HISS gives the (0001) facet of Pt$_2$Ag [P$\bar{3}$m1, #164] (14.0 Å thick film) a computed E$_{gap}$ of 0.00 eV. SOGGA gives substitutional O on the S site (O$_{S}$) (site 3 of 3) in Pt$_5$S$_3$Se$_5$Te$_2$ [P3m1, #156] (1 of 9 replaced) a density of states N(E) averaged over approximately E$_F$ ± 0.4 eV of 0.291 states/eV per atom. SevenNet-0 (machine-learned potential) gives substitutional Zn on the Ag site (Zn$_{Ag}$) (8-fold site) in Mg$_5$Ag$_4$Cu [P4/mmm, #123] (1 of 16 replaced) a substitution energy E$_{sub}$ of 0.28 eV. SCAN+rVV10 predicts that substitutional Bi on the Mg site (Bi$_{Mg}$) in MgCdTe$_2$ [Pmc2$_1$, #26] (1 of 8 replaced) has a net spin magnetisation per cell of 0.995 Bohr magnetons and a largest local spin magnetic moment μ$_{spin}$ of 0.334 Bohr magnetons. DFT-LDA predicts that substitutional Ti on the Sr site (Ti$_{Sr}$) in tetragonal perovskite SrHfO$_3$ (1 of 8 replaced) has a net spin magnetisation per cell of 2 Bohr magnetons and a largest local spin magnetic moment μ$_{spin}$ of 1.390 Bohr magnetons. GGA-PBEsol predicts that the (10$\bar{1}$0) facet of In$_2$Sn$_7$ [P$\bar{3}$1m, #162] (4.9 Å thick film) (remark: doubtful: the cells may differ in a second way, such as a distortion that only some of them made, so their differences needn't come from the stated change) has a density of states N(E) averaged over approximately E$_F$ ± 0.2 eV of 0.590 states/eV per atom. GGA-PBEsol gives substitutional Ga on the Ge site (Ga$_{Ge}$) in CaNiAgGe [P4/nmm, #129] (1 of 8 replaced) a substitution energy E$_{sub}$ of 0.39 eV. HSE12s predicts that substitutional Ga on the Al site (Ga$_{Al}$) in a sheet of AlAsSiS (1 of 12 replaced) (remark: doubtful) has a valence band maximum below the vacuum level of 6.36 eV.